First-principles data

r²SCAN+U predicts that monoclinic Cs2AlPu3O12 in C2/m has an abs(m_spin) on O (SOC) of 0.09 Bohr magnetons. r2SCAN gives YNiSn4 in Cmmm a spectral extent of optical hyperbolicity of 0.00 eV and a mean interband ε″ (800–2500 nm) of 44. r²SCAN+U predicts that tetragonal Cs4RbPu3O12 in I4/mmm has an occupation n_5f per Pu atom of 4.8, a centroid of the occupied Pu 5f PDOS (E_VBM = 0) of -1.87 eV, an occupation n_2p per O atom of 4.6 and a centroid of the occupied O 2p PDOS (E_VBM = 0) of -2.33 eV. r2SCAN predicts that tetragonal AgGaSn2 in P4/mmm has a reflectivity for light of wavelength 450 nm of 81 %, a reflectivity for light of wavelength 550 nm of 83 %, a reflectivity for light of wavelength 633 nm of 80 % and a reflectivity for light of wavelength 650 nm of 80 %.